DFT results

r²SCAN+rVV10 run on clean Si(001)-2×1, band of the antisymmetric Si-H stretch of SiH2 bonded to C and Ge (one mode per cell) at the reacting site after the step SiH3CH3(g) → SiH2CH3* + H* (at neighbouring atoms of two dimers in one row (bare Si and bare Ge)), 2.4 nm² cell (remark: the product may have lower forms) finished: harmonic vibrational wavenumber ν̃ = 2214 cm-1, anharmonicity-corrected wavenumber (Morse model) = 2138 cm-1, harmonic frequency with H replaced by D = 1600 cm-1
DFT-PBEsol run on hydroxylated (101) face of α-cristobalite SiO2 with 4.9 OH nm⁻² present as single silanols, band of the Si-O stretch of OH bonded to Si (mixed with the motion of the slab's own bonds; the higher in wavenumber of 2 such; one mode per cell) at the reacting site after the step O-SiH3* + H2O → O-SiH2(OH)* + H2 (earlier: SiH3(NiPr2) binds at O-H and loses NiPr2 as HNiPr2), slab model with a cell area of 1.6 nm² (remark: such values missed their lab check in r2SCAN+rVV10; the product may have lower forms) finished: harmonic vibrational wavenumber ν̃ = 942 cm-1
DFT-r2SCAN run on monoclinic HfO2, H_i-In_Hf, charge 0, C1 symmetry, local vibrational mode: the highest of 2, mainly a stretch of O-H finished: ω_harm = 3573 cm-1, harmonic vibrational frequency of the deuterated defect (H → D) = 2598 cm-1, harmonic vibrational frequency with ¹⁸O substituted for ¹⁶O at an O site 0.97 Å from the defect H atom = 3562 cm-1
r²SCAN+rVV10 run on β-Si3N4(0001) with 6.0 NH2/nm² and 6.0 NH/nm², band of the bend of NH bonded to two Si (2 modes per cell) at the reacting site before the step Mo(CO)6 → Mo(CO)5* + CO, slab model with a cell area of 1.5 nm² (remark: such values missed their lab check in r2SCAN+rVV10) finished: ω_harm (intensity-weighted mean) = 1211 cm-1, harmonic frequency with H replaced by D = 1017 cm-1